Calculated properties

CsGdZnTe3 in Cmcm | BEEF-vdW | spin magnetic moment of Gd 6.89 μ_B
GdIn3 in Pm-3m | DFT (r2SCAN) | spin magnetic moment of Gd 7.19 μ_B
Gd-211 (Gd211) | revPBE | spin magnetic moment of Gd 6.81 μ_B | spin magnetic moment of Cu 0.54 μ_B